Calculated properties

At the r2SCAN level, CoAuGa3 in P4/nmm shows a ΔHf of -0.16 eV atom⁻¹.
According to r²SCAN+U, Rb2CoMnO4 in I-4 has a maximum on-site magnetic moment of 3.06 μ_B, a saturation magnetization of 0.00 T and a Fermi-level spin polarization magnitude of 100 %.
According to r²SCAN+rVV10, orthorhombic O4 S1 Yb1 in #63 has a ΔHf of -2.36 eV atom⁻¹.
At the r2SCAN level, rhombohedral Mn2 O6 Ru1 Ti1 in #146 shows a maximum on-site magnetic moment of 3.81 μ_B, a saturation magnetization of 0.88 T, a Fermi-level spin polarization magnitude of 100 % and an E(lowest non-FM order) − E(FM) of 43 meV per magnetic atom.
According to HSE06, FeCrO3 in R3c has a V/N of 9.8 Å^3/atom.
According to r2SCAN, hexagonal La1 Mg2 in #191 has a ΔHf of -0.12 eV atom⁻¹.
According to r²SCAN+U, trirutile Ta2VO6 has a ΔHf of -3.03 eV atom⁻¹.
According to r²SCAN+U, trigonal Cu1 F6 Na1 Ni1 in #149 has a density of 3.90 g/cc and an energy relative to competing phases of -5 meV per atom.
According to HSE06, cubic H1 Ho1 O1 in #216 (remark: 4f levels left out) has a calculated smallest direct gap of 5.55 eV.
According to HSE06, triclinic F2 O3 Te2 in #2 has a calculated band gap Eg of 4.66 eV.
According to r²SCAN+U+rVV10, triclinic Br4 Mn1 W1 in #1 has a V/N of 30.1 Å^3/atom.
According to r²SCAN+rVV10, orthorhombic Cu3 I4 K1 in #23 has a ΔHf of -0.48 eV atom⁻¹.